1. InGaZnO4 (amorphous, low density, 5.24 g/cm³), Ga atom (bonded to 4 O at 1.85 to 1.91 Å), defect-free, quenched sample 5: LAK on r2SCAN geometries (remark: such values missed their lab check; a learned potential made the glass) quadrupole coupling C_Q of ⁷¹Ga 13.0 MHz